Simulation summary

| formula | case | method | H effective coordination number | average bond length of H [Å] |
|---|---|---|---|---|
| m-HfO2 (P21/c) with 3.12% N and 3.12% H on the anion sublattice | stress-free, Hf32O60N2H2 cell | r²SCAN+rVV10 | 2.8 | 2.127 |